First-principles data

With DFT (r2SCAN), we obtain for interstitial O at the coincidence interface of Al-terminated θ-CuAl2(001) with Ti(0001) (1.08 nm² of interface per solute atom, supercell with 3:15 surface cells, rotation angle 15°, in-plane strains in Ti of 0.1% and -3.6%) (remark: not checked against measurements; an idealized interface, with no sites tried inside the Ti; the partner has distorted; the host has moments that may be an artifact; the interface was relaxed in a higher electronic state; the fracture surfaces are metastable; the conductor would break within itself first) a free-surface segregation energy from an interstitial site in bulk CuAl2 (negative if bound) (solute on the Ti fracture surface) of -2.33 eV.